Calculations on trigonal Sr3Al3TaSi2O14 (space group P321) with r²SCAN yield a net moment of 0.0 μB per atom.
Calculations on BaLa2Ga2As4 (space group P-1) with r²SCAN yield a volume of 28 Å³ per atom.
Calculations on triclinic IrSbTe4 (space group P1) with r²SCAN+rVV10 yield an energy of formation of -0.2 eV per atom.
With diffusion Monte Carlo on cohesion (with LDA's fixed nodes), we obtain for trigonal CaAl2C2 (space group P-3m1) a cohesive energy by diffusion Monte Carlo of 5.17 eV per atom.
Calculations on hexagonal WRe3C4 (space group P-6m2) with r²SCAN yield a shear modulus of 274 GPa and a Young's modulus of 677 GPa.
Calculations on monoclinic SrBiFe3O7 (space group P21) with r²SCAN+U yield a density of 5.40 g/cm³ and an energy above competing phases of 53 meV/atom.
With r²SCAN, we obtain for monoclinic Cu6ZnSn (space group P21/m) an energy of formation of 0.0 eV per atom.
With r²SCAN, we obtain for the (102) surface of Co2Rh (space group Pnma) a work function of 4.8 eV.
With r²SCAN, we obtain for monoclinic Cr2Mo3N6 (space group Cm) a net moment of 0.0 μB per atom.
With PBEsol+DMFT at 600 K with a fixed double counting, paramagnetic, we obtain for tetragonal ZrMnFe (space group P-4m2) a paramagnet's gap by DMFT of 0.0 eV, a mass enhancement by DMFT of 2.70, an electronic heat capacity coefficient γ by DMFT, per formula unit of 38.9 mJ/(mol K²), an instantaneous local moment by DMFT of 2.61 μB and a lasting local moment by DMFT of 1.70 μB.
Calculations on TlOsO3 (space group P63/mmc) with r²SCAN yield a largest atomic moment of 0.91 μB, a magnetisation of 0.00 T and a lead of parallel spins over the best other order of -136 meV per magnetic atom.
Calculations on monoclinic ordered Bi2Te0.5S2.5 (space group P21/m) with r²SCAN yield an energy of formation of -0.4 eV per atom.
Calculations on the (10-10) surface of Nb2W3Mo4 (space group P-3m1) with r²SCAN yield a surface energy of 3.3 J/m².
Calculations on ScGaN2 (space group P3m1) with r²SCAN yield a density of 5.06 g/cm³, an energy above competing phases of 191 meV/atom and a cohesive energy of 5.34 eV/atom.
Calculations on orthorhombic BiNi2TiO6 (space group Pbcn) with r²SCAN+U+rVV10 yield an energy of formation of -1.8 eV per atom.
Calculations on MgAlAsTe (space group P3m1) with HSE yield a computed least direct gap of 1.34 eV.
With r²SCAN+rVV10, we obtain for monoclinic Cr2SnTe5 (space group C2/m) a largest atomic moment of 3.37 μB, a magnetisation of 0.00 T, a size of the spin polarisation at Fermi level of 0.00 % and a lead of parallel spins over the best other order of -7 meV per magnetic atom.
Calculations on SmAgUO5 (space group P-1) with r²SCAN (remark: 4f levels left out) yield a computed least direct gap of 1.62 eV.
With HSE, we obtain for Ba4CeIr2O12 (space group R-3m) a computed least direct gap of 2.14 eV.
With r²SCAN, we obtain for monoclinic CrFe2P3 (space group P21/c) a shear modulus of 126 GPa and a Young's modulus of 297 GPa.
With r²SCAN+U, we obtain for GaV2O4 (space group Cm) a bulk modulus of 207 GPa.
With B3LYP, we obtain for orthorhombic Ir2WO6 (space group Pbcn) a volume of 11 Å³ per atom.
Calculations on orthorhombic Y6Co13Cu5 (space group Amm2) with r²SCAN yield a volume of 15 Å³ per atom.
With r²SCAN, we obtain for Zn3Ta2O8 (space group C2/c) a net moment of 0.0 μB per atom.
Calculations on Fe11O16 (space group Imma) (couplings: orders-hse06, transition: Néel, kelvin: 300) with UppASD on a fit to orders in HSE06 yield a frequency of the highest magnons at 300 K of 35.9 THz, a width of the highest magnons' line at 300 K of 2.0 THz and a Néel temperature that the spin dynamics takes of 1025 K.
Calculations on rhombohedral Bi2Sb2Te3 (space group R-3m) with HSE06 with spin-orbit coupling yield an inversion energy by HSE06 (negative if inverted) of -1.18 eV.
Calculations on rhombohedral FeCrO3 (space group R3c) with r²SCAN+U yield a lead of the lowest order, collinear or not, over parallel spins of 140 meV per magnetic atom.
With r²SCAN, we obtain for Co4Ni4Pt (space group I4/mmm) a volume of 11 Å³ per atom.
Calculations on monoclinic CuMgGe3N5 (space group P21) with r²SCAN yield a density of 5.43 g/cm³, an energy above competing phases of 97 meV/atom and a cohesive energy of 4.39 eV/atom.
With r²SCAN, we obtain for tetragonal MnTiO4 (space group I41md) an energy of formation of -2.6 eV per atom.
Calculations on orthorhombic LiMgVO4 (space group Cmcm) with r²SCAN yield a bulk modulus of 104 GPa.
With r²SCAN, we obtain for monoclinic K2Ti5Te8 (space group P2/m) a bulk modulus of 40 GPa.